First-principles data

r²SCAN gives C2Si3 (space group Cm) (-1.6% equibiaxial strain in (001)) an average volume per atom of 12 Å3/atom.
r²SCAN gives SSe2Zn3 (space group I-4m2) an average volume per atom of 22 Å3/atom.
PET-MAD-S 1.6 (machine-learned potential) predicts that GeMoSi (space group P3212) (+1.5% equibiaxial strain in (0001)) has an average volume per atom of 14 Å3/atom.
PET-MAD-S 1.6 (machine-learned potential) predicts that CaPbF6 (space group R-3) has an average volume per atom of 17 Å3/atom.